First-principles data

The (101) surface plane of SrCo₂Sb₂ [I4/mmm] (4.0 Å thick layer) was studied in PBEsol+DMFT, where its calculated band gap equals 0.00 eV.

Within HSEsol, the (110) surface plane of VO₂ [Cmcm] (14.0 Å thick layer) is found to have a calculated band gap of 1.41 eV. In the lab, bulk VO2 (monoclinic, P21/c) shows a band gap of 0.7 eV (low-temperature semiconducting phase).

Within HISS, a (100) film of BaZnAl3 (about 13 Å thick) is found to have a calculated band gap of 0.00 eV.

Within r2SCAN, LaYSbO₄I [I4/mmm] is found to have a calculated band gap of 2.15 eV.